{"compound": "GaN(0001) with F:Ga(top) = 3:4", "system": "ligand transfer F* + AlCl(CH3)2 → CH3* + AlFCl(CH3), which hands CH3 to a top Ga atom (originally bonded to 3 N and 3 F), 1.40 nm² cell", "method": "RPBE//r2SCAN+rVV10", "remark": "r2SCAN+rVV10 missed its lab check on barriers; a barrierless path may exist; a bond has opened before the start, over an unknown barrier; the polar slab has an unscreened field", "saddle-point energy relative to the separated reactants [eV]": -1.33, "reverse barrier from the adsorbed products [eV]": 1.39}
{"compound": "Si32C16O48H32 model of organosilicate glass (SiCOH) in which one bridge in four is CH2", "system": "reaction Si-C + HBr → Si-Br + H-C of one molecule with one Si-C bond, at one 1.85 Å bond picked as typical, with the attacked Si bonded to 2 O and 2 C, and the leaving C to 2 H and 2 Si at angles of 109°, 109° and 110° to the bond", "method": "PBE0-D3(BJ) on r2SCAN+rVV10 geometries", "remark": "barely checked against measurements; the glass is a bond-switching model; probably about 0.2 eV too low, to judge by coupled cluster on molecules", "ΔE‡ (relative to the separated gas molecule and glass) [eV]": 1.46, "E_TS − E(lowest state of the molecule beside the bond) [eV]": 1.26}